{"formula": "clean Ir(111)", "case": "surface Ir atom (bonded to 9 Ir, and to Si of the adsorbate; 0.1 Å above the adsorbate-free surface's top heavy atom) beside reacted SiMe3Cl (split into C3H9Si (on Ir) and Cl (on Ir)), adsorbate coverage of 0.98 per nm²", "xc": "RPBE ΔSCF on r2SCAN+rVV10 geometries", "remark": "its lab check passed, but had no case like this; other products may be lower", "Ir 4f7/2 core-level binding energy relative to EF (calibrated against one experimental peak) [eV]": 60.38, "XPS chemical shift of Ir 4f7/2 from the substrate component [eV]": -0.43}
{"formula": "β-Si3N4(0001) with 6.0 NH2 and 6.0 NH per nm²", "case": "Ir atom (in C10H14IrO4; bonded to 4 O, and to 2 N of the surface) of the adsorbed product of the step N-H* + Ir(acac)3 → N-Ir(acac)2* + Hacac, coverage 0.67 per nm²", "xc": "PBEsol ΔSCF on r2SCAN+rVV10 geometries", "remark": "its lab check passed, but had no case like this; its calibration, in a metal, may not carry over; the product may have lower forms; less sure for a transition metal in a compound", "BE(Ir 4f7/2) relative to E_vac of the surface prior to adsorption (single-line experimental calibration) [eV]": 66.03}